First-principles data

Crystal & System & Method & Remark & Result \\
\hline
a-InGaO (In:Ga = 1:5) & O atom (bonded to 1 In and 2 Ga; 2.83 Å from the defect) at interstitial H (charge -1; as a hydroxyl; nearest metals Ga at 2.5 Å, Ga at 2.5 Å, Ga at 2.6 Å, Ga at 2.6 Å and Ga at 2.9 Å) & HSE06 on r2SCAN geometries & such values missed their lab check; a learned potential made the glass; metals trap two of the electrons, and in HSE06 such forms are almost never as stable as charge +1; includes a lasting rearrangement of the glass & C_Q (e²qQ/h) of ¹⁷O 5.80 MHz \\
interstitial carbon near the 4H-SiC(1-100)/SiO2 interface & 4H-SiC side of interface 2, 6.2 Å deep, C_1Si_2 in the +2 state, Si_4 in the -2 state & HISS & one site in one model; the same calculation in HSE06 missed its lab check & thermodynamic transition level ε(+2/+1) relative to the 4H-SiC valence band maximum 0.97 eV; thermodynamic transition level ε(+1/0) relative to the 4H-SiC valence band maximum 1.72 eV \\